First-principles data

Compound; Space group; Method; Bulk modulus [GPa]
tetragonal TaNa2CsSe4; #121; r²SCAN; 20
cubic W2MoTa; #225; vdW-DF2; 235
orthorhombic MoTa11; #65; MACE-MPA-0 (machine-learned potential); 214
tetragonal CdNi3; #139; PET-OMat-S (machine-learned potential); 154